NiTaB4 (space group Cmmm) | LDA | density of states N(E) averaged over approximately E_F ± 0.4 eV 0.350 states/eV per atom
Ge5C (space group P-6m2) | GFN1-xTB (tight binding) | density of states N(E) averaged over approximately E_F ± 0.4 eV 0.168 states/eV per atom
FeIr5 (space group Cmmm), +1.2% uniaxial strain along [100] | v2-sregTM | density of states N(E) averaged over approximately E_F ± 0.4 eV 1.012 states/eV per atom | largest local magnetic moment (spin contribution) 2.819 Bohr magnetons
InRh2Fe (space group R-3m) | r2SCAN+rVV10 (remark: not the ground state) | density of states N(E) averaged over approximately E_F ± 0.4 eV 0.585 states/eV per atom | largest local magnetic moment (spin contribution) 3.545 Bohr magnetons